First-principles data

Calculations on Cr substituting for Ru in RuAl in Pm-3m with RPBE yield a local magnetic moment of the Cr defect atom along the cell's of 2.86 μB.